{"formula": "Ba₁₅CdTi₂₄O₆₄", "sg": "Cm, No. 8", "xc": "r2SCAN", "total magnetic moment per atom [μB per atom]": 0.00}
{"formula": "NbMoNi6", "sg": "Pmm2", "xc": "r2SCAN", "total magnetic moment per atom [μB per atom]": 0.00}
{"formula": "Ca₆MnN₅", "sg": "P6₃/mcm, No. 193", "xc": "r2SCAN", "total magnetic moment per atom [μB per atom]": 0.00}
{"formula": "Sr₃Ga₂O₆", "sg": "R3c, No. 161", "xc": "HSEsol", "total magnetic moment per atom [μB per atom]": 0.00}
{"formula": "Rb₃As (rubidium arsenide)", "sg": "P6₃/mmc, No. 194", "xc": "r2SCAN", "total magnetic moment per atom [μB per atom]": 0.00}
{"formula": "LiCo₂Ni₅", "sg": "P4/mmm, No. 123", "xc": "r2SCAN", "total magnetic moment per atom [μB per atom]": 0.87}
{"formula": "CrIn₃₁P₃₂", "sg": "Cmm2, No. 35", "xc": "r²SCAN+rVV10", "total magnetic moment per atom [μB per atom]": 0.05}
{"formula": "Dy₄Cu₃Ga", "sg": "R3̄m, No. 166", "xc": "r2SCAN", "remark": "4f moments left out", "total magnetic moment per atom [μB per atom]": 0.00}
{"formula": "ZrGeTe₄", "sg": "Cmc2₁, No. 36", "xc": "vdW-DF3-opt2", "total magnetic moment per atom [μB per atom]": 0.00}
{"formula": "Ga₅P₃Te₃", "sg": "Cc, No. 9", "xc": "HSE06", "total magnetic moment per atom [μB per atom]": 0.00}
{"formula": "TmNi₃As₂", "sg": "C2/m, No. 12", "xc": "r²SCAN+rVV10", "remark": "4f moments left out", "total magnetic moment per atom [μB per atom]": 0.00}
{"formula": "Fe₂Co₅Si", "sg": "R3̄m, No. 166", "xc": "revTPSS", "total magnetic moment per atom [μB per atom]": 1.59}
{"formula": "CoPd2", "sg": "Immm", "xc": "r2SCAN", "total magnetic moment per atom [μB per atom]": 0.91}
{"formula": "ScRhO₃", "sg": "P2₁/c, No. 14", "xc": "r2SCAN", "total magnetic moment per atom [μB per atom]": 0.00}
{"formula": "RuAsTe", "sg": "P2₁/c, No. 14", "xc": "r²SCAN+rVV10", "total magnetic moment per atom [μB per atom]": 0.00}
{"formula": "Mg₇GeSb₈F₄₀", "sg": "P1, No. 1", "xc": "r2SCAN", "total magnetic moment per atom [μB per atom]": 0.00}